Task: estimate the DFT-LDA result for trigonal ordered WS0.75Se1.25 in #156 (remark: doubtful: it includes the strain energy of another functional's geometry).
Answer: formation energy per atom -0.75 eV per atom

Task: estimate the HSEsol result for a 2D slab of titanium diselenide.
Answer: ionization potential (IP) 6.70 eV